{"compound": "O3-NaRhO₂", "space_group": "R-3m, rhombohedral", "system": "neutral O vacancy defect, 28-atom supercell, elemental reference states", "method": "PBEsol", "defect formation enthalpy ΔH_f [eV]": 3.03}
{"compound": "In (indium)", "system": "thin (001)-oriented layer, about 7 Å thick, with antimony in place of the outermost indium", "method": "PBE", "D(E) averaged from about 0.2 eV below to about 0.2 eV above E_F [states/eV per atom]": 0.758}